The nitrogen–aluminum complex (N_O–Al_Ga) in IGZO (InGaZnO₄) in P2/m, no. 10 (Ga and Zn ordered in rows, charge +2, spin 1/2, on the O site with 2 Ga and 2 Zn at a mean 1.99 Å, about Cs symmetry, nucleus: Zn with 3 O at 1.97 to 1.98 Å and 1 N at 2.12 Å, 2.12 Å from the atom with the most spin, mean of 2 alike) was studied in PBEsol on HSE06 geometries (remark: the isotropic part lacks core polarization), where its isotropic part of the zinc-67 hyperfine coupling equals 21.4 MHz and its axial hyperfine parameter b(⁶⁷Zn) (where A∥ = a + 2b) equals 5.41 MHz.

A native oxygen interstitial (Oᵢ) in zinc oxide (ZnO) (charge +1, spin 1/2, about C1 symmetry, nucleus: Zn with 4 O at 1.91 to 2.07 Å, 2.07 Å from the atom with the most spin, mean of 2 alike) was studied in r2SCAN on HSE06 geometries (remark: the isotropic part lacks core polarization), where its isotropic part of the zinc-67 hyperfine coupling equals -8.35 MHz and its axial hyperfine parameter b(⁶⁷Zn) (where A∥ = a + 2b) equals 1.70 MHz.

The zinc–gallium complex (Zn_Si–Ga_Si) in silicon (Si) (charge 0, spin 1/2, about Cs symmetry, nucleus: Zn with 3 Si at 2.32 to 2.40 Å, part of the defect, 2.39 Å from the atom with the most spin) was studied in DFT-HSE06 (remark: probably depends on the cell's size; the isotropic part lacks core polarization), where its isotropic part of the zinc-67 hyperfine coupling equals -20.1 MHz and its axial hyperfine parameter b(⁶⁷Zn) (where A∥ = a + 2b) equals 9.20 MHz.